{"formula": "w-AlN", "case": "(Ga_{Al} + B_{Al}) complex, defect charge +1, C1 point symmetry", "xc": "PBEsol at r²SCAN's lattice", "average distance between the defect B atom and 3 neighboring N atoms [Å]": 1.527}